First-principles data

formula & space group & method & result \\
\hline
C$_{3}$Ti$_{2}$V(010) slab & Immm, no. 71 & r²SCAN & surface energy 1.5 J/m2 \\
barium metatantalate & Fm-3m, no. 225 & r²SCAN & shear modulus 100 GPa; Young's modulus 256 GPa \\
potassium trifluorochromate(II) & Pnma, no. 62 & HSE06 & energy of formation -2.9 eV/atom \\
Li$_{3}$Na$_{3}$O$_{4}$Zn & P6$_{3}$mc, no. 186 & HSE06 & theoretical least direct gap 4.35 eV \\
OsSi2 & P4/mmm & r²SCAN & bulk modulus 206 GPa \\
Al$_{3}$Ca$_{2}$Si$_{5}$(201) slab & Pm, no. 6 & r²SCAN & surface energy 0.7 J/m2 \\
MgZn2O3 & Imm2 & r²SCAN & volume 12 Å³/atom \\
O$_{6}$SbScSr$_{2}$ & P2$_{1}$/c, no. 14 & r²SCAN & volume 13 Å³/atom \\